First-principles data

## PtSc7Cl12 (R-3)
r2SCAN results
electron density of states mass: 4.6 m_e
effective density of conduction states at 300 K: 2.5e+20 per cm³
distance to the next conduction band of its spin: 0.00 eV
distance to the conduction bottom of the other spin: 0.11 eV
hole mass: 16 m_e
hole density of states mass: 6.0 m_e